r2SCAN run on double perovskite La2NiO6Os, (10-2) face finished: γ_surf = 1.34 J m-2
r2SCAN run on SrZr2O5 in Pnma, (100) surface finished: γ_surf = 0.90 J m-2
r2SCAN run on MnP-type NiSi in Pnma, (011) surface, no spin finished: γ_surf = 1.73 J m-2
r2SCAN run on orthorhombic Ag2GeHgS4 in Pna21, (310) face (remark: perhaps lowered by a distortion) finished: γ_surf = 0.25 J m-2
r²SCAN+rVV10 run on orthorhombic BaZnCl4 (barium zinc chloride) in Pbcn, (111) face finished: γ_surf = 0.32 J m-2
r2SCAN run on tetragonal Cr-Mn-Ga compound Cr2Mn3Ga in P4/mmm, (103) face finished: γ_surf = 1.43 J m-2
r²SCAN+U run on rhombohedral Ag4Mn3O8 (silver manganese oxide) in R32, (02-21) face (remark: may be polar) finished: γ_surf = 1.30 J m-2
r2SCAN run on monoclinic Ca2ZrO4 (calcium zirconium oxide) in C2/m, (100) face finished: γ_surf = 0.74 J m-2
r²SCAN+rVV10 run on orthorhombic TlSn2Te3 (thallium tin telluride) in Immm, (011) face finished: γ_surf = 0.35 J m-2
r²SCAN+rVV10 run on Cd3Te2S in Cmc21, (110) surface finished: γ_surf = 0.39 J m-2
r2SCAN run on orthorhombic Rh3Te2 (rhodium telluride) in Cmcm, (111) face (remark: perhaps lowered by a distortion) finished: γ_surf = 0.89 J m-2
r2SCAN run on triclinic AsGePSnZn in P1, (011) face (remark: may be polar) finished: γ_surf = 0.59 J m-2
r2SCAN run on orthorhombic Ce-Co-Ga compound Ce2Co3Ga5 in Ibam, (011) face finished: γ_surf = 1.27 J m-2
r²SCAN+rVV10 run on orthorhombic MgCd2Se3 (magnesium cadmium selenide) in Imm2, (100) face finished: γ_surf = 0.53 J m-2
r2SCAN run on cubic Zn3BeSe4 (zinc beryllium selenide) in P-43m, (210) face finished: γ_surf = 0.58 J m-2
r2SCAN run on Sr2Pd2Ge in Fdd2, (100) surface finished: γ_surf = 0.86 J m-2
r2SCAN run on Re2N in P-31m, (11-20) surface finished: γ_surf = 0.12 J m-2
r2SCAN run on tetragonal Pd-Cu-Ga compound Pd2Cu5Ga in P4/mmm, (001) face finished: γ_surf = 1.49 J m-2
PBEsol run on Hf6N5 in C2/m, (11-1) surface finished: γ_surf = 2.41 J m-2
r2SCAN run on triclinic Ag-Zn-In compound Ag3ZnIn in P-1, (112) face finished: γ_surf = 0.79 J m-2
r2SCAN run on tetragonal Mn-Sn compound Mn5Sn7 in I4mm, (112) face finished: γ_surf = 0.72 J m-2
r2SCAN run on Ta4FeGa in P4/mcc, (112) surface finished: γ_surf = 2.71 J m-2
r2SCAN run on tetragonal Li2LaTa2O7 (lithium lanthanum tantalum oxide) in I4/mmm, (100) face finished: γ_surf = 1.13 J m-2
r2SCAN run on trigonal Sc-Cu-Ga compound Sc3CuGa2 in P-3m1, (11-20) face finished: γ_surf = 1.34 J m-2
r2SCAN run on Zn3ScGaO6 in R3m, (01-12) surface (remark: may be polar) finished: γ_surf = 1.42 J m-2
r2SCAN run on hexagonal Ge3Mn10Si3 in P-62m, (10-12) face finished: γ_surf = 1.42 J m-2
r2SCAN run on orthorhombic CLa3S2 in Fddd, (102) face finished: γ_surf = 0.79 J m-2
r2SCAN run on MnCu3 in Pm-3m, (111) surface finished: γ_surf = 1.45 J m-2
r2SCAN run on Sr4Ti5Si4O22 in C2/m, (001) surface finished: γ_surf = 1.18 J m-2
r2SCAN run on Mg6Pd in Cmcm, (111) surface finished: γ_surf = 0.87 J m-2
r2SCAN run on cubic Nb-Mn-Co compound NbMnCo4 in F-43m, (311) face finished: γ_surf = 2.59 J m-2
r2SCAN run on orthorhombic Mn-Fe-Sn compound Mn2FeSn3 in Cmmm, (010) face finished: γ_surf = 1.10 J m-2